DFT results

Calculations on Na₄Ag₂Br₅Cl (space group #65) with r2SCAN meta-GGA yield an average distance d_avg from Br to the 6 nearest atoms of 2.931 Å.
With r2SCAN meta-GGA, we obtain for Cs₃K₃BrCl₂I₃ (space group #8) an average distance d_avg from Br to the 6 nearest atoms of 3.491 Å and an average distance d_avg from Cl to the 6 nearest atoms of 3.406 Å.